Simulation summary

At the PBEsol (partly with r2SCAN force constants) + T-matrix and Boltzmann transport level, Mn on Mg's site in MgO in Fm-3m (charge +2, 3 unpaired electrons, no free-carrier scattering, 1e20 defects/cm³) (remark: the same calculation in r2SCAN missed its lab check on dopants that give free carriers; the defect's scattering is probably a little low; leaves out scattering by the defect's spin or reorientation) shows a lattice thermal conductivity (T = 300 K, boundary mean free path Λb = 20 nm) of 17.1 W/m-K, a lattice thermal conductivity (T = 300 K, boundary mean free path Λb = 100 nm) of 26.8 W/m-K and a lattice thermal conductivity (T = 300 K, boundary mean free path Λb = 1000 nm) of 36.0 W/m-K.

At the PBEsol (partly with r2SCAN force constants) + T-matrix and Boltzmann transport level, W(i) in wurtzite AlN (neutral, 1e20 defects/cm³) (remark: the same calculation in r2SCAN missed its lab check; from a small supercell, whose images affect the defect strongly) shows a lattice thermal conductivity perpendicular to the c axis at room temperature of 72.7 W/m-K and a lattice thermal conductivity along the c axis at room temperature of 78.7 W/m-K.

According to PBEsol (partly with r2SCAN force constants) + T-matrix and Boltzmann transport, Mo(Si) in 3C-SiC in F-43m, cubic (neutral, 2 unpaired electrons) (remark: the same calculation in r2SCAN missed its lab check; leaves out scattering by the defect's spin or reorientation; may not be converged in the phonon mesh; from a small supercell, whose images affect the defect strongly) has a κL at room temperature with 1 × 10¹⁷ defects/cm³ of 478 W/m-K, a phonon thermal conductivity at room temperature and a defect density of 1 × 10¹⁸ cm⁻³ of 451 W/m-K, a κph (T = 300 K, n_def = 1 × 10¹⁹ cm⁻³) of 364 W/m-K and a lattice heat conductivity for 1 × 10²⁰ defects per cubic centimetre at room temperature of 199 W/m-K.

According to PBEsol (partly with r2SCAN force constants) + T-matrix and Boltzmann transport, boron on the zinc site in zinc(II) selenide (ZnSe) (charge state +1, free-carrier scattering neglected, defect concentration 1 × 10²⁰ cm⁻³) (remark: the same calculation in r2SCAN missed its lab check on dopants that give free carriers) has a κL (300 K, defect mass perturbation only) of 16.6 W/m-K.

According to r2SCAN + T-matrix and Boltzmann transport, the N vacancy in wurtzite GaN in P6_3mc, hexagonal (charge +3, no free-carrier scattering, 1e20 defects/cm³) (remark: this method missed its lab check on dopants that give free carriers; the defect's scattering is probably a little low; a lower structure may have been missed; this charge state may not be the stable one) has a lattice thermal conductivity perpendicular to the c axis at room temperature of 94.5 W/m-K and a lattice thermal conductivity along the c axis at room temperature of 91.7 W/m-K.

According to PBEsol (partly with r2SCAN force constants) + T-matrix and Boltzmann transport, Mo on Al's site in zinc-blende AlP in F-43m (charge +1, 2 unpaired electrons, no free-carrier scattering, 1e20 defects/cm³) (remark: the same calculation in r2SCAN missed its lab check on dopants that give free carriers; the defect's scattering is probably a little low; leaves out scattering by the defect's spin or reorientation) has a lattice thermal conductivity (T = 300 K, boundary mean free path Λb = 20 nm) of 9.00 W/m-K, a lattice thermal conductivity (T = 300 K, boundary mean free path Λb = 100 nm) of 16.8 W/m-K and a lattice thermal conductivity (T = 300 K, boundary mean free path Λb = 1000 nm) of 26.8 W/m-K.

At the PBEsol (partly with r2SCAN force constants) + T-matrix and Boltzmann transport level, Sc(In) in zinc indium gallium oxide ZnInGaO4 in R3m, rhombohedral (ordered model, neutral, 1e20 defects/cm³, averaged over directions) (remark: the same calculation in r2SCAN missed its lab check; the real, disordered material conducts heat much less well) shows a κL (300 K, defect mass perturbation only) of 22.0 W/m-K and a lattice thermal conductivity at room temperature with defect scattering from force-constant changes only of 22.9 W/m-K.

According to HSE06 (partly with r2SCAN force constants) + T-matrix and Boltzmann transport, Sb(Be) in wurtzite BeO in P6_3mc, hexagonal (charge +1, no free-carrier scattering, 1e20 defects/cm³) (remark: the same calculation in r2SCAN missed its lab check on dopants that give free carriers; the defect's scattering is probably a little low) has a lattice thermal conductivity perpendicular to the c axis at room temperature of 112 W/m-K and a lattice thermal conductivity along the c axis at room temperature of 121 W/m-K.